First-principles data

Compound, Symmetry, Theory, Average distance from the Zn site to its 11 nearest neighbors [angstrom]
monoclinic Ni4Zn3Si3, No. 6, PBEsol, 2.612